DFT results

Compound	Case	Method	Mean BEC of Sn [e]	Mean BEC of Zr [e]	Mean BEC of O [e]
polar orthorhombic (Pca21) ZrO2 with Sn on 6.25% of the cation sites	(001) film at -2% biaxial strain, one quasi-random Zr30Sn2O64 cell	r2SCAN+rVV10	4.63	5.37	-2.66